| formula | space group | case | theory | result |
|---|---|---|---|---|
| CdZnGeO4 | Pmma | - | MACE-MPA-0+D3(BJ) (machine-learned potential) | modulus of rigidity (Hill average) 54.82 GPa; E_Hill 146.3 GPa; Poisson's ratio (Voigt–Reuss–Hill average) 0.335; longitudinal wave speed cL in a polycrystal 5.955 km s⁻¹; shear sound speed (polycrystalline) 2.968 km s⁻¹; θD from the mean sound velocity 433.2 K |
| CoNiAl3 | R3m | (0001)-plane biaxial strain: -3%, cell clamped out of plane | PET-OMat-S (machine-learned potential) | E(ε) − E(0) 21.22 meV atom⁻¹; average in-plane stress (σxx + σyy)/2 (tensile > 0) -8.851 GPa |